Computed values

Formula; Case; Method; Remark; Result
otherwise H-covered Si(001)-(2×1) with SB steps (rebonded); "reaction PH3(g) → PH2* + H* (dissociative adsorption; PH2 goes to the Si atom and H to the Ge atom) at two neighbouring rebonded atoms at a step's foot (bare Si and bare Ge), 4.73 nm² cell"; transition-state theory on rev-vdW-DF2//r2SCAN+rVV10; r2SCAN+rVV10 missed its lab check on barriers; "log10 of the rate constant of crossing the barrier in s⁻¹ (from the adsorbed state, 400 °C) 11.3; log10 of the rate constant of crossing the barrier in s⁻¹ (from the adsorbed state, 600 °C) 11.5; log10 of the rate constant of crossing the barrier in s⁻¹ (from the adsorbed state, 800 °C) 11.7; log10 of the rate constant of crossing the barrier in s⁻¹ (from the adsorbed state, 1000 °C) 11.8"
F-covered W(110) (8.0 F atoms per nm² on the terrace); etch step *WO2 + *F → WO2F(g) (the W is an adatom, and takes F from the terrace), 1.13 nm² cell; transition-state theory on RPBE//r2SCAN+rVV10; "not checked against measurements; a higher saddle may lie on the way; the products lie above the transition state"; "log10 of the rate constant of crossing the barrier in s⁻¹ (25 °C) -4.7; log10 of the rate constant of crossing the barrier in s⁻¹ (250 °C) 2.8; log10 of the rate constant of crossing the barrier in s⁻¹ (600 °C) 6.8"
(2×1)-reconstructed Si(100) carrying one H on every dimer atom; "etch step (*Si)2(*SiH)GeF + HF(g) + H2O(g) → (*Si)2GeF2 + *SiH2 + H2O(g) (HF breaking the Ge-Si dimer bond, with H2O as the proton's relay; Ge in place of the reacting Si atom), 1.18 nm² cell"; transition-state theory on ωB97M-V//r2SCAN+rVV10; r2SCAN+rVV10 missed its lab check on barriers; "log10 of the rate constant of crossing the barrier in s⁻¹ (from the adsorbed state, 25 °C) -15.6; log10 of the rate constant of crossing the barrier in s⁻¹ (from the adsorbed state, 250 °C) -3.9; log10 of the rate constant of crossing the barrier in s⁻¹ (from the adsorbed state, 600 °C) 2.3"
amorphous SiO2 with 4.1 OH per nm²; "reaction O-H* + O-AlCl2* → (O)2AlCl* + HCl (later ligand exchange; following O-H* + AlCl3 → O-AlCl2* + HCl; the grafted Al is bonded to one O and one OH of the surface), 1.45 nm² cell"; transition-state theory on RPBE//r2SCAN+rVV10; "r2SCAN+rVV10 missed its lab check on barriers; one patch of a glass that a learned potential made; the products lie above the transition state"; "log10 of the rate constant of crossing the barrier in s⁻¹ (100 °C) -2.5; log10 of the rate constant of crossing the barrier in s⁻¹ (200 °C) 0.8; log10 of the rate constant of crossing the barrier in s⁻¹ (300 °C) 3.0; log10 of the rate constant of crossing the barrier in s⁻¹ (400 °C) 4.6"
β-Si3N4(0001) terminated with 6.0 NH2 and 6.0 NH groups per nm²; reaction N-H* + ZnEt2 → N-ZnEt* + C2H6 (first ligand exchange), 1.50 nm² cell; transition-state theory on ωB97M-V//r2SCAN+rVV10 with a CCSD(T) cluster correction; r2SCAN+rVV10 missed its lab check on barriers; "log10 of the rate constant of crossing the barrier in s⁻¹ (from the adsorbed state, 300 °C) 1.3; log10 of the rate constant of crossing the barrier in s⁻¹ (from the adsorbed state, 400 °C) 3.0"
hydroxylated monoclinic-phase ZrO2 (-111), bridging OH site density 4.5 per nm²; "reaction O-Zr(C5H5)(NMe2)2* + O3 → O-Zr(NMe2)2(C5H5O3)* (oxidant's insertion; following O-H* + ZrCp(NMe2)3 → O-Zr(C5H5)(NMe2)2* + HNMe2; the grafted Zr is bonded to two O of the surface), 1.33 nm² cell"; transition-state theory on r2SCAN+rVV10; "not checked against measurements; a higher saddle may lie on the way; an electron probably moves on adsorption; one determinant describes ozone poorly; the surface has already gained unpaired spins"; "log10 of the rate constant of crossing the barrier in s⁻¹ (from the adsorbed state, 100 °C) -6.8; log10 of the rate constant of crossing the barrier in s⁻¹ (from the adsorbed state, 200 °C) -2.5; log10 of the rate constant of crossing the barrier in s⁻¹ (from the adsorbed state, 300 °C) 0.3; log10 of the rate constant of crossing the barrier in s⁻¹ (from the adsorbed state, 400 °C) 2.3"
otherwise clean GaAs(111)A-2×2; reaction H* + H* → H2(g) (recombinative desorption) at two bonded surface atoms (Ga-H and As-H), 1.66 nm² cell; transition-state theory on ωB97M-V//r2SCAN+rVV10; "r2SCAN+rVV10 missed its lab check on barriers; a higher saddle may lie on the way"; "log10 of the rate constant of crossing the barrier in s⁻¹ (400 °C) 1.9; log10 of the rate constant of crossing the barrier in s⁻¹ (550 °C) 3.9; log10 of the rate constant of crossing the barrier in s⁻¹ (700 °C) 5.4"
hydroxylated monoclinic-phase HfO2 (-111), OH site density 2.3 per nm² terminal plus 2.3 per nm² bridging; "reaction O-H* + Si2Cl6 → O-Si(SiCl3)Cl2* + HCl (first ligand exchange; SiCl3 = trichlorosilyl), 1.31 nm² cell"; transition-state theory on RPBE//r2SCAN+rVV10; "r2SCAN+rVV10 missed its lab check on barriers; a higher saddle may lie on the way; the saddle may be that of another motion"; "log10 of the rate constant of crossing the barrier in s⁻¹ (from an intermediate, 100 °C) 4.3; log10 of the rate constant of crossing the barrier in s⁻¹ (from an intermediate, 200 °C) 6.2; log10 of the rate constant of crossing the barrier in s⁻¹ (from an intermediate, 300 °C) 7.4; log10 of the rate constant of crossing the barrier in s⁻¹ (from an intermediate, 400 °C) 8.3"
uncovered Ge(100)-p(2×2) with buckled surface dimers; "reaction Hf(NMe2)3* → Hf(NMe2)2* + NMe2* (further dissociation; following Hf(NMe2)4 → Hf(NMe2)3* + NMe2*; the grafted Hf is bonded to three Ge of the surface), 1.28 nm² cell"; transition-state theory on HSE06-D3(BJ)//r2SCAN+rVV10; not checked against measurements; "log10 of the rate constant of crossing the barrier in s⁻¹ (from an intermediate, 100 °C) -19.1; log10 of the rate constant of crossing the barrier in s⁻¹ (from an intermediate, 200 °C) -12.6; log10 of the rate constant of crossing the barrier in s⁻¹ (from an intermediate, 300 °C) -8.3; log10 of the rate constant of crossing the barrier in s⁻¹ (from an intermediate, 400 °C) -5.4"
Si(001)-(2×1) with H on the surrounding sites and one subsurface C atom right under the reaction site; reaction SiHCl3(g) → SiHCl2* + Cl* (dissociative adsorption) at the two atoms of one dimer (bare Si and bare Si), 2.36 nm² cell; transition-state theory on HSE06-D3(BJ)//r2SCAN+rVV10 with a ωB97M-V cluster correction; r2SCAN+rVV10 missed its lab check on barriers; "log10 of the rate constant of crossing the barrier in s⁻¹ (from the adsorbed state, 800 °C) 11.0; log10 of the rate constant of crossing the barrier in s⁻¹ (from the adsorbed state, 1000 °C) 11.1"
bare Ru(0001) surface; "reaction Me* + H* → CH4 (ligand's removal by adsorbed hydrogen; following CH4 → Me* + H*), 1.01 nm² cell"; transition-state theory on r2SCAN+rVV10; not checked against measurements; "log10 of the rate constant of crossing the barrier in s⁻¹ (100 °C) -2.2; log10 of the rate constant of crossing the barrier in s⁻¹ (200 °C) 1.3; log10 of the rate constant of crossing the barrier in s⁻¹ (300 °C) 3.7; log10 of the rate constant of crossing the barrier in s⁻¹ (400 °C) 5.3"
GaN (10-10) surface, otherwise clean; "reaction In(CH3)2* → InCH3* + CH3* (decomposition of an adsorbed fragment; the group's CH3 moves to a surface Ga atom that is three or more bonds from its site, and its In atom bonds to a surface N atom that is two bonds from its site) at two bonded surface atoms (Ga-H and N-In(CH3)2), 1.32 nm² cell"; transition-state theory on r2SCAN+rVV10; "this method missed its lab check on barriers; the surface rearranged as it relaxed"; "log10 of the rate constant of crossing the barrier in s⁻¹ (700 °C) 11.6; log10 of the rate constant of crossing the barrier in s⁻¹ (900 °C) 11.7; log10 of the rate constant of crossing the barrier in s⁻¹ (1100 °C) 11.8"